DFT results

periclase (magnesia), point defect C_O, q = -2, defect density 1×10²⁰ cm⁻³, without phonon-carrier scattering by PBEsol (partly with r2SCAN force constants) + T-matrix and Boltzmann transport (remark: the same calculation in r2SCAN missed its lab check on dopants that give free carriers; the defect's scattering is probably a little low) => mean defect scattering rate of 2 THz phonons 0.15 ns⁻¹, mean defect scattering rate of 3 THz phonons 0.77 ns⁻¹, mean defect scattering rate of 4 THz phonons 3.8 ns⁻¹, mean defect scattering rate of 6 THz phonons 64 ns⁻¹, mean defect scattering rate of 8 THz phonons 160 ns⁻¹, mean defect scattering rate of 12 THz phonons 180 ns⁻¹
ZnInGaO4 (indium gallium zinc oxide) (space group R3m, No. 160), point defect Sb_Ga, ordered host, 1×10²⁰ defects per cm³ in charge state 0 by HSE06 (partly with r2SCAN force constants) + T-matrix and Boltzmann transport (remark: the same calculation in r2SCAN missed its lab check; the real, disordered material conducts heat much less well) => mean defect scattering rate of 0.5 THz phonons 0.064 ns⁻¹, mean defect scattering rate of 1 THz phonons 2.2 ns⁻¹, mean defect scattering rate of 1.5 THz phonons 130 ns⁻¹, mean defect scattering rate of 2 THz phonons 56 ns⁻¹, mean defect scattering rate of 3 THz phonons 59 ns⁻¹, mean defect scattering rate of 4 THz phonons 64 ns⁻¹
wurtzite GaN (space group P63mc), Mo on Ga's site, charge +1, 2 unpaired electrons, no free-carrier scattering, 1e20 defects/cm³ by PBEsol (partly with r2SCAN force constants) + T-matrix and Boltzmann transport (remark: the same calculation in r2SCAN missed its lab check on dopants that give free carriers; the defect's scattering is probably a little low; leaves out scattering by the defect's spin or reorientation; from a small supercell, whose images affect the defect strongly) => mean defect scattering rate of 1 THz phonons 0.083 ns⁻¹, mean defect scattering rate of 1.5 THz phonons 0.50 ns⁻¹, mean defect scattering rate of 2 THz phonons 2.3 ns⁻¹, mean defect scattering rate of 3 THz phonons 70 ns⁻¹, mean defect scattering rate of 4 THz phonons 64 ns⁻¹, mean defect scattering rate of 6 THz phonons 32 ns⁻¹
zinc-blende Ge0.5Si0.5, point defect Mg_i, ordered cell, defect charge +2, defect density 1e20 cm⁻³, scattering by free carriers not included by r2SCAN + T-matrix and Boltzmann transport (remark: this method missed its lab check on dopants that give free carriers; the real, disordered material conducts heat much less well) => mean defect scattering rate of 0.5 THz phonons 0.0026 ns⁻¹, mean defect scattering rate of 1 THz phonons 0.052 ns⁻¹, mean defect scattering rate of 1.5 THz phonons 0.36 ns⁻¹, mean defect scattering rate of 2 THz phonons 1.8 ns⁻¹, mean defect scattering rate of 3 THz phonons 27 ns⁻¹, mean defect scattering rate of 4 THz phonons 54 ns⁻¹
zinc-blende gallium(III) phosphide (space group F-43m, No. 216), point defect Ge_P, q = -1, defect density 1×10²⁰ cm⁻³, without phonon-carrier scattering by r2SCAN + T-matrix and Boltzmann transport (remark: this method missed its lab check on dopants that give free carriers; the defect's scattering is probably a little low) => mean defect scattering rate of 0.5 THz phonons 0.0044 ns⁻¹, mean defect scattering rate of 1 THz phonons 0.086 ns⁻¹, mean defect scattering rate of 1.5 THz phonons 0.66 ns⁻¹, mean defect scattering rate of 2 THz phonons 5.1 ns⁻¹, mean defect scattering rate of 3 THz phonons 48 ns⁻¹
alpha-aluminium oxide, point defect Na_i, q = +1, defect density 1×10²⁰ cm⁻³, without phonon-carrier scattering by HSE06 (partly with r2SCAN force constants) + T-matrix and Boltzmann transport (remark: the same calculation in r2SCAN missed its lab check on dopants that give free carriers; the defect's scattering is probably a little low) => mean defect scattering rate of 2 THz phonons 0.32 ns⁻¹, mean defect scattering rate of 3 THz phonons 1.6 ns⁻¹, mean defect scattering rate of 4 THz phonons 5.6 ns⁻¹, mean defect scattering rate of 6 THz phonons 58 ns⁻¹, mean defect scattering rate of 8 THz phonons 140 ns⁻¹, mean defect scattering rate of 12 THz phonons 160 ns⁻¹
zinc-blende AlP (space group F-43m), vacancy on Al's site, charge -3, no free-carrier scattering, 1e20 defects/cm³ by HSE06 (partly with r2SCAN force constants) + T-matrix and Boltzmann transport (remark: the same calculation in r2SCAN missed its lab check on dopants that give free carriers; the defect's scattering is probably a little low; the change in the bonds probably reaches beyond the atoms calculated; a lower structure may have been missed; this charge state may not be the stable one) => mean defect scattering rate of 1 THz phonons 0.40 ns⁻¹, mean defect scattering rate of 1.5 THz phonons 2.2 ns⁻¹, mean defect scattering rate of 2 THz phonons 7.9 ns⁻¹, mean defect scattering rate of 3 THz phonons 63 ns⁻¹, mean defect scattering rate of 4 THz phonons 130 ns⁻¹, mean defect scattering rate of 6 THz phonons 110 ns⁻¹
diamond-cubic germanium, point defect H_Ge, 1E20 defects/cm3 of charge -3, H shifted off its lattice site (interstitial-like, adjacent vacancy), phonon scattering by carriers not included by HSE06 (partly with r2SCAN force constants) + T-matrix and Boltzmann transport (remark: the same calculation in r2SCAN missed its lab check on dopants that give free carriers; rough, as its electronic state depends on the k-points; rough, as an atom is too loosely held to be harmonic) => mean defect scattering rate of 0.5 THz phonons 0.28 ns⁻¹, mean defect scattering rate of 1 THz phonons 5.1 ns⁻¹, mean defect scattering rate of 1.5 THz phonons 43 ns⁻¹, mean defect scattering rate of 2 THz phonons 140 ns⁻¹, mean defect scattering rate of 3 THz phonons 80 ns⁻¹, mean defect scattering rate of 4 THz phonons 120 ns⁻¹
zinc-blende aluminum arsenide, point defect C_As, q = -1, defect density 1×10²⁰ cm⁻³, without phonon-carrier scattering by PBEsol (partly with r2SCAN force constants) + T-matrix and Boltzmann transport (remark: the same calculation in r2SCAN missed its lab check on dopants that give free carriers; the defect's scattering is probably a little low) => mean defect scattering rate of 0.5 THz phonons 0.019 ns⁻¹, mean defect scattering rate of 1 THz phonons 0.37 ns⁻¹, mean defect scattering rate of 1.5 THz phonons 2.5 ns⁻¹, mean defect scattering rate of 2 THz phonons 12 ns⁻¹, mean defect scattering rate of 3 THz phonons 100 ns⁻¹, mean defect scattering rate of 4 THz phonons 140 ns⁻¹
β-gallia (space group C2/m, No. 12), V_Ga, Ga_oct site, charge state -3, n_def = 1 × 10²⁰ cm⁻³, scattering by free carriers not included by PBEsol (partly with r2SCAN force constants) + T-matrix and Boltzmann transport (remark: the same calculation in r2SCAN missed its lab check on dopants that give free carriers; the defect's scattering is probably a little low; a lower structure may have been missed; this charge state may not be the stable one) => mean defect scattering rate of 1.5 THz phonons 7.9 ns⁻¹, mean defect scattering rate of 2 THz phonons 32 ns⁻¹, mean defect scattering rate of 3 THz phonons 130 ns⁻¹, mean defect scattering rate of 4 THz phonons 130 ns⁻¹, mean defect scattering rate of 6 THz phonons 160 ns⁻¹
silicon-I, point defect N_Si, q = +1, defect density 1×10²⁰ cm⁻³, without phonon-carrier scattering by HSE06 (partly with r2SCAN force constants) + T-matrix and Boltzmann transport (remark: the same calculation in r2SCAN missed its lab check on dopants that give free carriers) => mean defect scattering rate of 1 THz phonons 0.016 ns⁻¹, mean defect scattering rate of 1.5 THz phonons 0.091 ns⁻¹, mean defect scattering rate of 2 THz phonons 0.34 ns⁻¹, mean defect scattering rate of 3 THz phonons 3.6 ns⁻¹, mean defect scattering rate of 4 THz phonons 32 ns⁻¹, mean defect scattering rate of 6 THz phonons 83 ns⁻¹
4H-SiC (space group P63mc), Cr on C's site, 4H polytype, quasi-cubic (k) C site, charge +1, 3 unpaired electrons, Cr relaxed off the site, like an interstitial beside a vacancy, no free-carrier scattering, 1e20 defects/cm³ by r2SCAN + T-matrix and Boltzmann transport (remark: this method missed its lab check on dopants that give free carriers; the defect's scattering is probably a little low; leaves out scattering by the defect's spin or reorientation) => mean defect scattering rate of 2 THz phonons 0.66 ns⁻¹, mean defect scattering rate of 3 THz phonons 5.6 ns⁻¹, mean defect scattering rate of 4 THz phonons 85 ns⁻¹, mean defect scattering rate of 6 THz phonons 140 ns⁻¹, mean defect scattering rate of 8 THz phonons 230 ns⁻¹, mean defect scattering rate of 12 THz phonons 160 ns⁻¹
zinc-blende indium(III) arsenide, point defect Hf_In, q = +1, defect density 1×10²⁰ cm⁻³, without phonon-carrier scattering by HSE06 (partly with r2SCAN force constants) + T-matrix and Boltzmann transport (remark: the same calculation in r2SCAN missed its lab check on dopants that give free carriers; the defect's scattering is probably a little low) => mean defect scattering rate of 0.5 THz phonons 0.11 ns⁻¹, mean defect scattering rate of 1 THz phonons 3.3 ns⁻¹, mean defect scattering rate of 1.5 THz phonons 29 ns⁻¹, mean defect scattering rate of 2 THz phonons 25 ns⁻¹
rutile stannic oxide (space group P42/mnm, No. 136), point defect Ge_Sn, 1 × 10²⁰ neutral defects per cubic centimeter by r2SCAN + T-matrix and Boltzmann transport (remark: this method missed its lab check) => mean defect scattering rate of 1.5 THz phonons 0.31 ns⁻¹, mean defect scattering rate of 2 THz phonons 1.0 ns⁻¹, mean defect scattering rate of 3 THz phonons 7.0 ns⁻¹, mean defect scattering rate of 4 THz phonons 28 ns⁻¹, mean defect scattering rate of 6 THz phonons 41 ns⁻¹, mean defect scattering rate of 8 THz phonons 71 ns⁻¹
B4 zinc(II) oxide, point defect Bi_Zn, q = +1, defect density 1×10²⁰ cm⁻³, without phonon-carrier scattering by HSE06 (partly with r2SCAN force constants) + T-matrix and Boltzmann transport (remark: the same calculation in r2SCAN missed its lab check on dopants that give free carriers; the defect's scattering is probably a little low) => mean defect scattering rate of 1.5 THz phonons 340 ns⁻¹, mean defect scattering rate of 2 THz phonons 72 ns⁻¹, mean defect scattering rate of 3 THz phonons 48 ns⁻¹, mean defect scattering rate of 4 THz phonons 50 ns⁻¹
zinc-blende boron nitride, V_B, q = -3, defect density 1×10²⁰ cm⁻³, without phonon-carrier scattering by r2SCAN + T-matrix and Boltzmann transport (remark: this method missed its lab check on dopants that give free carriers; the defect's scattering is probably a little low; a lower structure may have been missed; this charge state may not be the stable one) => mean defect scattering rate of 3 THz phonons 0.15 ns⁻¹, mean defect scattering rate of 4 THz phonons 0.48 ns⁻¹, mean defect scattering rate of 6 THz phonons 2.5 ns⁻¹, mean defect scattering rate of 8 THz phonons 8.5 ns⁻¹, mean defect scattering rate of 12 THz phonons 61 ns⁻¹, mean defect scattering rate of 16 THz phonons 150 ns⁻¹
2H-aluminum nitride, point defect Fe_Al, q = +1, S = 4/2, without phonon–carrier scattering, n_def = 1×10²⁰ cm⁻³ by PBEsol (partly with r2SCAN force constants) + T-matrix and Boltzmann transport (remark: the same calculation in r2SCAN missed its lab check on dopants that give free carriers; the defect's scattering is probably a little low; leaves out scattering by the defect's spin or reorientation; the force constants are rough; sensitive to a small gap between the defect's levels) => mean defect scattering rate of 2 THz phonons 2.4 ns⁻¹, mean defect scattering rate of 3 THz phonons 15 ns⁻¹, mean defect scattering rate of 4 THz phonons 73 ns⁻¹, mean defect scattering rate of 6 THz phonons 200 ns⁻¹, mean defect scattering rate of 8 THz phonons 100 ns⁻¹, mean defect scattering rate of 12 THz phonons 130 ns⁻¹
cubic boron arsenide, point defect Sb_B, 1 × 10²⁰ neutral defects per cubic centimeter by HSE06 (partly with r2SCAN force constants) + T-matrix and Boltzmann transport (remark: the same calculation in r2SCAN missed its lab check; rough, as its electronic state depends on the k-points; rough, as an atom is too loosely held to be harmonic; the force constants are rough) => mean defect scattering rate of 1.5 THz phonons 16 ns⁻¹, mean defect scattering rate of 2 THz phonons 190 ns⁻¹, mean defect scattering rate of 3 THz phonons 29 ns⁻¹, mean defect scattering rate of 4 THz phonons 73 ns⁻¹, mean defect scattering rate of 6 THz phonons 74 ns⁻¹, mean defect scattering rate of 8 THz phonons 85 ns⁻¹
β-silicon nitride, point defect Li_Si, q = -3, defect density 1×10²⁰ cm⁻³, without phonon-carrier scattering by PBEsol (partly with r2SCAN force constants) + T-matrix and Boltzmann transport (remark: the same calculation in r2SCAN missed its lab check on dopants that give free carriers; the defect's scattering is probably a little low; this method makes the pure crystal's conductivity far too high) => mean defect scattering rate of 2 THz phonons 1.3 ns⁻¹, mean defect scattering rate of 3 THz phonons 12 ns⁻¹, mean defect scattering rate of 4 THz phonons 16 ns⁻¹, mean defect scattering rate of 6 THz phonons 170 ns⁻¹, mean defect scattering rate of 8 THz phonons 170 ns⁻¹, mean defect scattering rate of 12 THz phonons 120 ns⁻¹
monoclinic zirconium oxide, point defect H_i, q = +1, defect density 1×10²⁰ cm⁻³, without phonon-carrier scattering by r2SCAN + T-matrix and Boltzmann transport (remark: this method missed its lab check on dopants that give free carriers; the defect's scattering is probably a little low; the host's anharmonic force constants fit less well than usual) => mean defect scattering rate of 1.5 THz phonons 0.34 ns⁻¹, mean defect scattering rate of 2 THz phonons 0.95 ns⁻¹, mean defect scattering rate of 3 THz phonons 6.6 ns⁻¹, mean defect scattering rate of 4 THz phonons 24 ns⁻¹, mean defect scattering rate of 6 THz phonons 41 ns⁻¹, mean defect scattering rate of 8 THz phonons 57 ns⁻¹
zinc-blende indium(III) phosphide, V_P, q = +1, defect density 1×10²⁰ cm⁻³, without phonon-carrier scattering by PBEsol (partly with r2SCAN force constants) + T-matrix and Boltzmann transport (remark: the same calculation in r2SCAN missed its lab check on dopants that give free carriers; the defect's scattering is probably a little low; a lower structure may have been missed; this charge state may not be the stable one; rough, as an atom is too loosely held to be harmonic) => mean defect scattering rate of 0.5 THz phonons 1.4 ns⁻¹, mean defect scattering rate of 1 THz phonons 130 ns⁻¹, mean defect scattering rate of 1.5 THz phonons 40 ns⁻¹, mean defect scattering rate of 2 THz phonons 69 ns⁻¹, mean defect scattering rate of 3 THz phonons 110 ns⁻¹
rutile germanium oxide, point defect Hf_Ge, 1 × 10²⁰ neutral defects per cubic centimeter by HSE06 (partly with r2SCAN force constants) + T-matrix and Boltzmann transport (remark: the same calculation in r2SCAN missed its lab check) => mean defect scattering rate of 1.5 THz phonons 1.5 ns⁻¹, mean defect scattering rate of 2 THz phonons 120 ns⁻¹, mean defect scattering rate of 3 THz phonons 33 ns⁻¹, mean defect scattering rate of 4 THz phonons 130 ns⁻¹, mean defect scattering rate of 6 THz phonons 69 ns⁻¹, mean defect scattering rate of 8 THz phonons 70 ns⁻¹
cubic gallium(III) arsenide, point defect Te_As, q = +1, defect density 1×10²⁰ cm⁻³, without phonon-carrier scattering by PBEsol (partly with r2SCAN force constants) + T-matrix and Boltzmann transport (remark: the same calculation in r2SCAN missed its lab check on dopants that give free carriers; the defect's scattering is probably a little low) => mean defect scattering rate of 0.5 THz phonons 0.013 ns⁻¹, mean defect scattering rate of 1 THz phonons 0.35 ns⁻¹, mean defect scattering rate of 1.5 THz phonons 7.6 ns⁻¹, mean defect scattering rate of 2 THz phonons 31 ns⁻¹, mean defect scattering rate of 3 THz phonons 15 ns⁻¹, mean defect scattering rate of 4 THz phonons 15 ns⁻¹
diamond (carbon), point defect As_C, q = +1, defect density 1×10²⁰ cm⁻³, without phonon-carrier scattering by HSE06 (partly with r2SCAN force constants) + T-matrix and Boltzmann transport (remark: the same calculation in r2SCAN missed its lab check on dopants that give free carriers; from a small supercell, whose images affect the defect strongly) => mean defect scattering rate of 4 THz phonons 1.6 ns⁻¹, mean defect scattering rate of 6 THz phonons 16 ns⁻¹, mean defect scattering rate of 8 THz phonons 220 ns⁻¹, mean defect scattering rate of 12 THz phonons 150 ns⁻¹, mean defect scattering rate of 16 THz phonons 87 ns⁻¹, mean defect scattering rate of 24 THz phonons 90 ns⁻¹
monoclinic hafnium dioxide (space group P21/c, No. 14), point defect Fe_i, q = +3, S = 3/2, without phonon–carrier scattering, n_def = 1×10²⁰ cm⁻³ by HSE06 (partly with r2SCAN force constants) + T-matrix and Boltzmann transport (remark: the same calculation in r2SCAN missed its lab check on dopants that give free carriers; the defect's scattering is probably a little low; leaves out scattering by the defect's spin or reorientation; the host's anharmonic force constants fit less well than usual) => mean defect scattering rate of 1.5 THz phonons 6.4 ns⁻¹, mean defect scattering rate of 2 THz phonons 20 ns⁻¹, mean defect scattering rate of 3 THz phonons 80 ns⁻¹, mean defect scattering rate of 4 THz phonons 110 ns⁻¹, mean defect scattering rate of 6 THz phonons 130 ns⁻¹, mean defect scattering rate of 8 THz phonons 120 ns⁻¹
zinc-blende boron phosphide (space group F-43m, No. 216), point defect F_i, q = +1, defect density 1×10²⁰ cm⁻³, without phonon-carrier scattering by r2SCAN + T-matrix and Boltzmann transport (remark: this method missed its lab check on dopants that give free carriers; rough, as an atom is too loosely held to be harmonic; its structure depends on the supercell's size) => mean defect scattering rate of 1.5 THz phonons 0.043 ns⁻¹, mean defect scattering rate of 2 THz phonons 0.094 ns⁻¹, mean defect scattering rate of 3 THz phonons 0.57 ns⁻¹, mean defect scattering rate of 4 THz phonons 4.9 ns⁻¹, mean defect scattering rate of 6 THz phonons 34 ns⁻¹, mean defect scattering rate of 8 THz phonons 67 ns⁻¹
bixbyite indium sesquioxide, point defect Fe_In, S6-symmetric In site, charge +2, 3 unpaired electrons, no free-carrier scattering, 1e20 defects/cm³ by r2SCAN + T-matrix and Boltzmann transport (remark: this method missed its lab check on dopants that give free carriers; the defect's scattering is probably a little low; leaves out scattering by the defect's spin or reorientation; the change in the bonds probably reaches beyond the atoms calculated) => mean defect scattering rate of 0.5 THz phonons 0.035 ns⁻¹, mean defect scattering rate of 1 THz phonons 0.50 ns⁻¹, mean defect scattering rate of 1.5 THz phonons 2.3 ns⁻¹, mean defect scattering rate of 2 THz phonons 6.8 ns⁻¹, mean defect scattering rate of 3 THz phonons 51 ns⁻¹, mean defect scattering rate of 4 THz phonons 84 ns⁻¹
gallium antimonide-I, point defect Mg_Ga, q = -1, defect density 1×10²⁰ cm⁻³, without phonon-carrier scattering by PBEsol (partly with r2SCAN force constants) + T-matrix and Boltzmann transport (remark: the same calculation in r2SCAN missed its lab check on dopants that give free carriers; the defect's scattering is probably a little low; the host's gap nearly or wholly closes in this functional) => mean defect scattering rate of 0.5 THz phonons 0.12 ns⁻¹, mean defect scattering rate of 1 THz phonons 4.7 ns⁻¹, mean defect scattering rate of 1.5 THz phonons 50 ns⁻¹, mean defect scattering rate of 2 THz phonons 27 ns⁻¹, mean defect scattering rate of 3 THz phonons 4.7 ns⁻¹